{"formula": "ScRbS₂", "sg": "R3̄m", "case": "lattice parameters set to RbYS₂ values", "xc": "HSE06 hybrid DFT", "calculated band gap [eV]": 3.1}
{"formula": "ordered Si₀.₅Ge₀.₅", "sg": "P2₁", "case": "uniaxial ε_[100] = -3%, ε⊥ = 0", "lab value": "Si0.5Ge0.5 (alloy, amorphous): optical gap 1.43 eV (film, hydrogenated a-Si,Ge:H, about 50 at.% Ge, magnetron sputtered, Tauc plot)", "xc": "GLLB-SC", "calculated band gap [eV]": 1.2}
{"formula": "TaLa₂NaS₃O₃", "sg": "Pc", "xc": "r2SCAN meta-GGA", "remark": "doubtful", "hole mass (harmonic mean over directions) [m_e]": 2.620}
{"formula": "Co2FeAl", "sg": "Fm-3m", "case": "-1.5% uniaxial strain along [111]", "xc": "SevenNet-0 (machine-learned potential)", "lowest optical phonon at the zone centre (negative if imaginary) [cm⁻¹]": 177.4}
{"formula": "CoI₃", "sg": "R3̄", "case": "at 1.5 GPa", "xc": "r²SCAN+rVV10", "lowest optical phonon at the zone centre (negative if imaginary) [cm⁻¹]": 66.85}
{"formula": "CdMg₂P₂", "sg": "P3m1", "xc": "DFT (PBEsol)", "remark": "doubtful", "mean electronic relative permittivity": 11.79, "mean lattice thermal conductivity at 300 K [W/(m K)]": 1.677, "lattice thermal conductivity across the c axis at 300 K [W/(m K)]": 1.620, "mean lattice thermal conductivity at 300 K with a single isotope of each element [W/(m K)]": 1.686, "long-wavelength refractive index (mean over directions)": 3.433}
{"formula": "PtYP", "sg": "P6̄m2", "xc": "WC+SOC", "density of states within about 0.2 eV of the Fermi level [states/eV per atom]": 0.393, "mean Fermi velocity [10⁵ m/s]": 5.280}
{"formula": "PbMg₂SiP₄", "sg": "I4̄", "xc": "PET-OMat-S (machine-learned potential)", "bulk modulus [GPa]": 58}
{"formula": "ZnSe", "sg": "P4₂/mnm", "lab value": "ZnSe (F-43m): band gap 2.71 eV (direct)", "xc": "HSE06 hybrid DFT", "calculated band gap [eV]": 2.5}
{"formula": "LuNaAs₂O₇", "sg": "C2", "xc": "r²SCAN+D3(BJ)", "remark": "doubtful", "hole mass (harmonic mean over directions) [m_e]": 3.910}
{"formula": "Ca₂Na₂PAs", "sg": "P4mm", "xc": "HSE06 hybrid DFT", "calculated smallest direct gap [eV]": 1.958}
{"formula": "AlSiCN", "sg": "P3m1", "case": "+1.2% biaxial strain in the (0001) plane", "xc": "GLLB-SC", "calculated band gap [eV]": 5.6}